Computed values

crystal, method, remark, energy required to liberate one O₂ molecule [eV per molecule]
Pb₂Ru₂O₇ pyrochlore, r2SCAN, the crystal is unstable, -0.69